Computed values

zinc blende Al0.83Sc0.17N with O on 6.25% of the anion sites and compensating vacancies on 2.08% of the cation sites, stress-free, one quasi-random Al39Sc8N45O3 cell by r2SCAN+rVV10 -> effective coordination number (ECN) of Al 4.0, mean bond length at Al sites 1.896 Å, effective coordination number (ECN) of Sc 4.0, mean bond length at Sc sites 2.048 Å, effective coordination number (ECN) of N 3.9, mean bond length at N sites 1.916 Å
layered hexagonal phase of Al₀.₆₇Sc₀.₃₃N with a boron cation fraction of 8.33%, constrained to stay flat, in-plane cell vectors of the wurtzite phase's (0001) plane scaled by -2% biaxial strain, one special quasi-random Al₂₈Sc₁₆B₄N₄₈ cell by r2SCAN+rVV10 -> effective coordination number (ECN) of Al 3.4, mean bond length at Al sites 1.828 Å, effective coordination number (ECN) of Sc 4.0, mean bond length at Sc sites 2.036 Å, effective coordination number (ECN) of B 2.9, mean bond length at B sites 1.481 Å